compound	space group	system	method	remark	result
single-layer WS2 nanosheet	-	one impact of a neutral 5 eV H atom, at normal incidence onto a 0 K slab, trajectory passing 0.49 Å from S at the top and 1.42 Å from W 1.6 Å lower, depths measured from the host's highest atom, positive downward, negative above	r²SCAN molecular dynamics	one trajectory, not a mean	depth of the projectile at t = 11.3 fs -1.01 angstrom; depth of the projectile at t = 13.4 fs -1.21 angstrom; depth of the projectile at t = 17.6 fs -1.60 angstrom; depth of the projectile at t = 21.8 fs -1.96 angstrom; depth of the projectile at t = 28 fs -2.48 angstrom; depth of the projectile at t = 32.2 fs -2.83 angstrom
wurtzite Al0.67Sc0.33N(0001) thin-film capacitor with its top and bottom Pt(111) electrodes shorted together	-	8 cation planes, ordered alloy with zigzag chains of the minority cation, fcc Pt strained to the film, abrupt single-domain model, first metal plane of the top electrode replaced by Al, polarization pointing toward the top interface	LDA on r²SCAN+rVV10 geometries	not checked against measurements; an electrode reconstructed	through-thickness electric field in the film (positive along P, negative against it) -2.3 MV/cm
monoclinic HfO2	-	C–La defect pair (C_O–La_Hf), O site with Hf coordination number 3 and average bond distance 2.08 Å, supercell moment 0 μB for charge +3, 1 μB for charge +2	r²SCAN	it has rearranged away from the named sites; such barriers missed their lab check, and real ones can be far lower	Marcus activation energy for electron capture by the defect in charge state +3 0.21 eV
cubic Si	Fd-3m	substitutional W on the Si site at the 30° Shockley partial dislocation, Burgers vector 1/6⟨112⟩, line along ⟨110⟩, glide plane (111), core structure: glide set, with its core atoms paired along the line, one defect per 15.4 Å of line	HSE06 on r²SCAN geometries	the same calculation in r2SCAN missed its lab check	defect–dislocation interaction energy, attraction counted as positive, Fermi energy 0.16 eV above the valence band edge 0.85 eV; defect–dislocation interaction energy, attraction counted as positive, Fermi energy 1.11 eV above the valence band edge 0.78 eV
monoclinic ZrO2	P21/c	Hf–N defect pair (Hf_Zr–N_O), charge 0, spin 1/2, on the O site with 3 Zr at a mean 2.09 Å, about C1 symmetry, nucleus: Zr with 6 O at 2.04 to 2.27 Å and 1 N at 2.20 Å, 2.2 Å from the atom with the most spin	PBEsol on HSE06 geometries	this charge is never the stable one; the isotropic part lacks core polarization	Zr-91 spin-dipolar hyperfine constant A_dip (A∥ = A_iso + 2A_dip) 0.41 MHz
O vacancy near the nitrided SiO2/4H-SiC interface (polar faces)	-	0.4 Å into the amorphous SiO2 from interface 1, the Si face, (0001), of 4H-SiC against nitrided SiO2, total charge 0, reaction: Si-Si + NH3 → Si-NH2 + H-Si	r²SCAN + transition-state theory with a kT/h prefactor	one path at one site in one model; an end point may not be fully relaxed; may include a change elsewhere in the stack; not checked against measurements	log10 of the ZPE-corrected reverse rate constant in s⁻¹ at 125 °C -4.4; log10 of the ZPE-corrected reverse rate constant in s⁻¹ at 400 °C 2.9
amorphous mixed oxide of indium, gallium and zinc in the atomic proportions 3:2:1	-	O atom (bonded to 1 In and 3 Zn; to 1 In and 2 Zn without the defect; 3.93 Å from the defect) at interstitial H (charge -1; as H on metal; nearest metals In at 1.8 Å, Ga at 2.0 Å, Zn at 2.0 Å, Ga at 2.8 Å and Ga at 3.1 Å)	r²SCAN	such values missed their lab check; a learned potential made the glass; usually not the lowest form at this charge	C_Q (e²qQ/h) of ¹⁷O 2.35 MHz; ηQ 0.59
Cu(111) (clean surface)	-	C atom (bonded to O and Co; one of 2 alike) of intact adsorbed dicobalt hexacarbonyl tert-butylacetylene, adsorbate coverage of 0.67 per nm²	RPBE ΔSCF on r²SCAN+rVV10 geometries	not checked against measurements; partly dissociated, with a bond stretched by over 18%	core-level C 1s binding-energy shift (relative to C bonded to O and Co in gaseous CCTBA, a mean over 6 such atoms, after adding the adsorbate-free surface's work function) -2.34 eV
rutile SnO2	P42/mnm	Zn on Sn's site, net spin 1 μB at charge -1 and 0 μB at charge -2	DD-r²SCAN	such values missed their lab check	energy released on relaxing charge state -1 from the equilibrium geometry of charge state -2 to its own 1.07 eV; mean number of phonons emitted (Huang–Rhys factor) on relaxing in charge state -1 from the charge -2 geometry 33; ħω_eff, charge state q = -1, along the -1/-2 configuration coordinate 27 meV; energy released on relaxing charge state -2 from the equilibrium geometry of charge state -1 to its own 1.37 eV; mean number of phonons emitted (Huang–Rhys factor) on relaxing in charge state -2 from the charge -1 geometry 39; ħω_eff, charge state q = -2, along the -1/-2 configuration coordinate 31 meV
Ir(111) (clean surface)	-	C atom (in C5O5W; bonded to O and W, and to Ir of the surface; one of 2 alike) of the adsorbed product of the step W(CO)6 → W(CO)5* + CO*, adsorbate coverage of 0.98 per nm²	r²SCAN ΔSCF on r²SCAN+rVV10 geometries	its lab check passed, but had no case like this; the product may have lower forms	C 1s BE (vs. EF, one-point calibration to experiment) 285.47 eV
alpha-cristobalite SiO2(101) with mixed OSiMe3/OH termination (2.4 and 2.4 groups/nm², respectively)	-	band of the antisymmetric C-H stretch of CH3 bonded to Si (5 modes per cell) at the reacting site after the step O-H* + HfCl4 → O-HfCl3* + HCl, in-plane cell area of 1.6 nm²	r²SCAN+rVV10	such values missed their lab check in r2SCAN+rVV10; one of several forms of this termination; the product may have lower forms	intensity-weighted average harmonic wavenumber 3109 1/cm; Morse-estimated fundamental ν01 2983 1/cm; harmonic vibrational frequency upon H-to-D isotopic substitution 2298 1/cm
gaseous SiH3OC(CH3)(O)	-	-	ωB97X-D3(BJ)	-	μ_tot 1.85 D
amorphous mixed oxide of indium, gallium and zinc in the atomic proportions 1:1:4	-	In atom (bonded to 5 O at 2.04 to 2.30 Å), pristine, quenched model 5	r²SCAN with semicore states	such values missed their lab check, which had only other elements; a learned potential made the glass	¹¹⁵In nuclear quadrupole coupling constant (C_Q) -86 MHz
reaction Al(N(CH3)2)3* → Al(N(CH3)2)2* + N(CH3)2* on Al/Ni-terminated NiAl(110) precovered with 12.2 Al per nm²	-	in-plane cell area 1.64 nm²	optB88-vdW//rev-vdW-DF2	the same calculation in rev-vdW-DF2 missed its lab check on clean surfaces' barriers	activation energy from the adsorbed reactant 0.66 eV; apparent activation energy relative to the gas-phase reactant -1.84 eV; ΔEa,app (covered − clean), with gas-phase reference states 0.14 eV
gaseous FeS	-	name: iron monosulfide	G0W0@ωB97X-D3(BJ)//ωB97X-D3(BJ)	not checked against measurements	BE of occupied level 1 (levels counted from the highest, degeneracies grouped) 8.3 eV; BE of occupied level 2 (levels counted from the highest, degeneracies grouped) 8.5 eV; BE of occupied level 3 (levels counted from the highest, degeneracies grouped) 8.6 eV; BE of occupied level 4 (levels counted from the highest, degeneracies grouped) 9.4 eV; BE of occupied level 5 (levels counted from the highest, degeneracies grouped) 9.9 eV; BE of occupied level 6 (levels counted from the highest, degeneracies grouped) 10.9 eV
reaction Ru(CH2CHCH2)2(cod)* → Ru(cyclo[CCH2CH2CHCHCH2CH2CH])(CH2CHCH2)2* + H* on Ru(0001) precovered with 1.9 CH2CHCH2 per nm²	-	1.59 nm² cell, cod: 1,5-cyclooctadiene	harmonic transition-state theory on RPBE//rev-vdW-DF2	the barrier may be too high, as the path starts above the reactants' lowest state; may be too fast, as any rise to the separated fragments isn't counted; the reactant is unbound in this method, so this means little	decadic logarithm of the forward rate coefficient in s⁻¹ at 200 °C -10.6; decadic logarithm of the forward rate coefficient in s⁻¹ at 300 °C -6.5; decadic logarithm of the forward rate coefficient in s⁻¹ at 400 °C -3.6